Simulation summary

Compound; Symmetry; Case; Theory; Remark; Result
HfTi3VN5; R3m; -; r²SCAN+rVV10; doubtful: a missing or small moment may come from starting with too little spin, or none; density of states within about 0.4 eV of the Fermi level 0.470 states/eV per atom
Ru3Co3Cu2; Pmm2, #25; -; PBEsol; -; net magnetic moment 0.6 μB per atom
Fe5Ir; Cmmm; (010) surface, 8.6 Å film; PBEsol; doubtful; spin polarisation near the Fermi level -22.00 %
Pt8Ni; I4/mmm, #139; (100)-oriented surface, 16.5 Å film; PBEsol; -; "density of states within about 0.2 eV of the Fermi level 1.698 states/eV per atom; spin polarisation near the Fermi level -22.02 %; largest spin moment on one atom 0.795 μB"